| Formula | Space group | Theory | Result |
|---|---|---|---|
| KIn2CrF6 | Pnnm | HSE06 hybrid DFT | sizes of the largest moments within atomic spheres (Cr) 2.44 μB |
| PbAlOsO6 | P312 | HSE06 hybrid DFT | sizes of the largest moments within atomic spheres (Os) 0.48 μB |
| LiAc3V2O9 | C2 | HSE06 hybrid DFT | sizes of the largest moments within atomic spheres (V) 0.74 μB |
| CsFeBP3O11 | #62 | HSE06 hybrid DFT | sizes of the largest moments within atomic spheres (Fe) 4.12 μB |